Simulation summary

[PBEsol] Ag (silver) (Fm-3m) (remark: not checked against measurements): Drude plasma frequency squared, (ħω_p,D)² = 84.6 eV²
[a collision-limit estimate on PBE0-D3(BJ)] the gas-phase reaction PbBr → Pb + Br (remark: not checked against measurements; spin-orbit coupling is treated only roughly): upper-limit estimate of log10(k_∞ / s⁻¹) at T = 200 °C = -15.6, upper-limit estimate of log10(k_∞ / s⁻¹) at T = 300 °C = -10.5, upper-limit estimate of log10(k_∞ / s⁻¹) at T = 400 °C = -6.9